First-principles data

B2GP-PLYP-D3(BJ)//ωB97X-D3(BJ) run on dissociative ionization of gaseous AlCl(OH)2 to AlCl(OH)⁺ + OH + 2e⁻ by electron impact (remark: not checked against measurements) finished: 0 K thermochemical threshold energy = 12.97 eV
HISS run on interstitial H atom in the vicinity of the a-HfO2/a-In3GaZn2O8 interface, depth of 7.0 Å in amorphous In3GaZn2O8 from interface 2, 1 O neighbor(s) in charge state +1, 2 In neighbor(s) in charge state -1, EF = E_VBM of a-In3GaZn2O8, referenced to molecular H2 (remark: one site in one model; its depth differs with its charge; not checked against measurements) finished: ΔHf (q = -1) = 3.93 eV
ωB97M-V/SMD//B3LYP-D4 run on Cl2-induced oxidation in water of the In–P linkage in an In(OH)2(H2O)–PH2 cluster representing InP, 3 extra explicit H2O, [etchant] = 1 M, multistep oxidation pathway (remark: this method missed its lab check; the change with temperature is unreliable; rough, as its top isn't a saddle; the metal has fewer neighbors than in many solids, so may react far more easily than its film; the metal may hold too few waters; ωB97M-V's barriers on metals are below measured ones) finished: activation free energy at 80 °C (largest rise from the reactants or any earlier minimum) = 20.0 kJ/mol, common logarithm of the transition-state theory (TST) rate per bond per second in 1 molar etchant at 80 °C = 9.9
HSE06 run on cubic diamond (C), Mg_i, net charge +2 e (remark: from a small supercell, whose images affect the defect strongly) finished: Mg–C distance to the 4 nearest C neighbors = 1.72 Å, Mg–C bond-stretching force constant (4 nearest C neighbours) = 33.1 eV/Å², interatomic distance r between Mg and its 5th–10th closest C atoms = 1.90 Å, bond-stretching force constant k between Mg and its 5th through 10th closest C atoms = 15.8 eV/Å²
HSE06 run on Nd-doped wurtzite AlN with Nd on 33.3% of cation sites, single-domain, fully relaxed Al32Nd16N48 supercell, one special quasi-random structure (remark: the same calculation in r2SCAN+rVV10 missed its lab check) finished: 33 component of the piezoelectric strain tensor d = 12.5 pm/V, 31 component of the piezoelectric strain tensor d = -6.6 pm/V, 15 component of the piezoelectric strain tensor d = -10.8 pm/V, effective thin-film piezoelectric constant d33,f, clamped in plane, along c = 6.41 pm/V
HSE06 run on polar orthorhombic (Pca21) Hf0.5Zr0.5O2 with La on 6.25% of the cation sites and Ta on 6.25% of the cation sites, stress-free, one quasi-random Hf14Zr14La2Ta2O64 cell (remark: not checked against measurements) finished: VRH bulk modulus = 199 GPa, GH = 103 GPa
rev-vdW-DF2 run on TaSi2 (tantalum silicide) in No. 181, (10-12) surface plane, outer planes as cut: TaSi/Ta/TaSi/Si at depths of 0.0/0.5/0.9/1.3 Å (remark: not checked against measurements) finished: WF = 4.17 eV [measured: TaSi2 (P6222): work function 4.71 eV (298 K)]
PBE0-D3(BJ) run on gas-phase reaction SnH2F2 → SnH2F + F finished: R(Sn-F_LG) in the reactant, LG = leaving group = 1.911 Å, total WMBO to the leaving ligand = 0.61, relaxed force constant of the bond that breaks = 384 N/m, sum of Bader atomic charges over the leaving ligand in the reactant = -0.73 e, electronic dissociation energy to frozen fragments = 496 kJ/mol
HSE06 (partly with r²SCAN force constants) + T-matrix and Boltzmann transport run on rutile GeO2 in No. 136, Si_Ge, neutral defects, 1 × 10²⁰ cm⁻³, directionally averaged (remark: the same calculation in r2SCAN missed its lab check) finished: 300 K lattice thermal conductivity with phonon MFPs boundary-limited to 20 nm = 14.2 W m-1 K-1, 300 K lattice thermal conductivity with phonon MFPs boundary-limited to 100 nm = 25.5 W m-1 K-1, 300 K lattice thermal conductivity with phonon MFPs boundary-limited to 1000 nm = 39.3 W m-1 K-1
PBE0-D3(BJ) on r²SCAN+rVV10 geometries run on amorphous-phase Hf2Si2O5N2, reaction Hf-N + H2O → Hf-OH + H-N of one molecule with one Hf-N bond, at one 2.08 Å bond picked for a low transition state and for a low product, with the attacked Hf bonded to 3 N and 2 O, and the leaving N to 1 Si and 2 Hf at angles of 97° and 117° to the bond (remark: not checked against measurements; a learned potential made the glass; other bonds change too; the search is unsure in glasses with a metal) finished: insertion energy of the intact molecule from the gas phase to a site beside the bond in the empty glass = -0.77 eV
ωB97M-V//ωB97X-D3(BJ) run on abstraction RhH(CO)4(g) + OH(g) → Rh(CO)4(g) + H2O(g) (remark: this method missed its lab check on transition metals' reaction enthalpies) finished: ΔH_rxn at 298 K = -201.6 kJ/mol, free enthalpy of reaction ΔrG at 100 °C and 1 bar = -205.5 kJ/mol, free enthalpy of reaction ΔrG at 200 °C and 1 bar = -206.4 kJ/mol, free enthalpy of reaction ΔrG at 300 °C and 1 bar = -207.0 kJ/mol, free enthalpy of reaction ΔrG at 400 °C and 1 bar = -207.6 kJ/mol
RPBE//rev-vdW-DF2 run on reaction cyclo[C(CH2CH3)(SiCl)CHCHCHCH]* → (EtCp)* + SiCl* on Ni/Si-terminated NiSi(010) (axes b < a < c) (remark: not checked against measurements) finished: reaction energy for separately adsorbed reactants and products = -0.61 eV
scalar-relativistic PBE0 run on Hf + Pt system (two neutral atoms in free space), lowest-lying state found, measured from the free-atom dissociation limit (remark: not checked against measurements) finished: V(r = 1 Å) = 281.7 eV
GGA-PBEsol run on Ca-doped wurtzite ZnO with Ca on 4.17% of cation sites, fully relaxed Zn46Ca2O48 supercell, one special quasi-random structure (remark: not checked against measurements) finished: cell parameter a = 3.249 Å, lattice constant c = 5.226 Å
ωB97M-V//r²SCAN+rVV10 run on H2S adsorption on clean P6_3mc ZnO(10-10), coverage 0.75 per nm², reacted: split into SH (on Zn) and H (on O), 1 S-H bond opened (remark: not checked against measurements) finished: reactive adsorption energy relative to the gas-phase molecule (negative = exothermic) = -1.98 eV
ωB97M-V//r²SCAN+rVV10 run on amorphous Si3N4 with surface densities of 4.3 NH2 and 4.3 NH per nm², Hf(NO3)4 adsorbed, A = 1.16 nm² per cell (remark: not checked against measurements; one patch of a glass that a learned potential made; the slab has a lower form) finished: adsorption energy for molecular (undissociated) adsorption, negative if favorable = -1.97 eV
RPBE//rev-vdW-DF2 run on CH adsorbed on Ir(111) precovered with 3.9 C per nm², 1.03 nm² cell (remark: the same calculation in rev-vdW-DF2 missed its lab check on clean surfaces; the search may have missed a lower arrangement of the layer) finished: ΔE_form (ref. CH4(g) and H2(g)) = 1.28 eV, change in adsorption energy relative to the clean surface (positive = weaker binding) = 0.46 eV
scalar-relativistic MP2 run on He + Os system (two neutral atoms in free space), lowest state found, head-on (180° c.m. scattering), c.m. energies (remark: not checked against measurements) finished: classical turning point at 300 eV = 0.4729 Å, classical turning point at 1000 eV = 0.300 Å, classical turning point at 3000 eV = 0.1841 Å
r²SCAN + a Boltzmann size-effect model run on Heusler InCu2Sc, (110) single crystal, transport along [1-10], fully diffuse surface scattering (p = 0) (remark: not checked against measurements; its bulk resistivity comes from a calculation that missed its lab check) finished: electrical resistivity at T = 295 K for a square cross-section interconnect line with 5 nm width = 45.2 μΩ·cm, electrical resistivity at T = 295 K for a square cross-section interconnect line with 10 nm width = 28.9 μΩ·cm, electrical resistivity at T = 295 K for a square cross-section interconnect line with 20 nm width = 20.9 μΩ·cm
ωB97M-V/C-PCM//B3LYP-D4 run on OH⁻ attack in water that cleaves the Ge–O bond of Ge(OH)3-OSi(OH)3 (a molecular model of SiGe oxide), 1 M etchant, 3 more waters treated explicitly, associative channel (remark: this method missed its lab check) finished: ΔGRC relative to isolated reactants (T = 25 °C) = -35.2 kJ/mol, Gibbs free energy difference ΔG at 25 °C of transition state 1 (Ge-O formation accompanied by H transfer) with respect to the sum of the isolated reactants = -19.1 kJ/mol, G(adduct intermediate) − G(separated reactants) at 25 °C = -45.8 kJ/mol, G_rel(TS2) at 25 °C (Ge–O bond rupture, isolated reactants = 0) = -15.3 kJ/mol, ΔG of the product complex vs. separated reactants (25 °C) = -22.0 kJ/mol
B2GP-PLYP-D3(BJ)//ωB97X-D3(BJ) run on gas-phase dissociative electron attachment e⁻ + NiCpH → NiH⁻ + Cp (remark: not checked against measurements; a ground state's spin is unsure) finished: 0 K thermochemical threshold energy = 2.75 eV
GGA-PBEsol run on tetragonal (P42/nmc) ZrO2 with Si on 3.12% of the cation sites and uncompensated vacancies on 1.56% of the O sites, stress-free, one quasi-random Zr31SiO63 cell (remark: not checked against measurements) finished: shortest pseudocubic lattice parameter = 5.061 Å, length of the middle pseudocubic axis = 5.061 Å, largest pseudocubic lattice parameter = 5.152 Å
LAK ΔSCF on r²SCAN geometries run on InGaZnO4 with an amorphous structure, O atom (neighbours Ga at 1.87 Å (which has 4 O), Ga at 1.96 Å (5 O), Ga at 2.02 Å (6 O), In at 2.21 Å (6 O)), melt-quench model no. 4, without defects (remark: not checked against measurements; a learned potential made the glass) finished: O 1s XPS binding energy shift vs. the mean over O atoms in the defect-free film = -0.14 eV
LAK on r²SCAN geometries run on amorphous mixed oxide of indium, gallium and zinc in the atomic proportions 2:2:1, Zn atom (bonded to 5 O; 3.33 Å from the defect) at interstitial H (charge +1; as a hydroxyl; nearest metals Zn at 2.5 Å, Zn at 2.7 Å, Ga at 2.8 Å, In at 2.8 Å and In at 2.9 Å) (remark: such values missed their lab check; a learned potential made the glass) finished: ⁶⁷Zn NMR quadrupolar coupling parameter C_Q = -20.0 MHz